Compound  Space group  Case  Method  Remark  Surface energy [J/m²]
Y3Se2  R-3c  (11-20) surface, 13.7 Å film  HSEsol  doubtful: it includes the strain energy of another functional's geometry  1.0
WO2  Fm-3m  (111) surface, 14.1 Å film  PET-OMAD-S (machine-learned potential)  -  1.4
FrZnBi  P-6m2  (11-20)-oriented surface, film thickness 11.7 Å  DFT-PBEsol  -  0.3
WRuO4  Cmmm  (010) surface, 10.3 Å film  r2SCAN+rVV10  doubtful: it includes the strain energy of another functional's geometry  1.4
Au3Cu7  C2/m  (100) surface, 13.3 Å film  EAM (force field)  -  1.6
Sc5RhGa4  P4/mmm  (110) surface, 7.0 Å film  DFT-r2SCAN  -  1.4
ScAu3  Pmmn  (001) surface, 10.0 Å film  PET-MAD-S 1.6 (machine-learned potential)  -  1.1
La2I5  P2_1/m  (110)-oriented surface, film thickness 7.7 Å  DFT-r2SCAN  -  0.2
Cu8Se  I4/mmm  (100) surface, 3.9 Å film  DFT-PBEsol  -  1.8
TaOsSb  F-43m  (110)-oriented surface, film thickness 6.5 Å  DFT-PBEsol  -  2.2
NbIr3  P63/mmc  (0001) surface, 8.9 Å film  rev-vdW-DF2  doubtful: it includes the strain energy of another functional's geometry  3.0
In3Al2P4As  C2  (100)-oriented surface, film thickness 9.1 Å  DFT-PBEsol  -  1.3